Computed values

At the r²SCAN level, RbCoPBr in No. 9 (remark: doubtful: it includes the strain energy of another functional's geometry) shows a heat of formation of -0.69 eV per atom.
At the LDA level, Sc2InN3 (scandium indium nitride) in No. 164 shows a heat of formation of -1.58 eV per atom.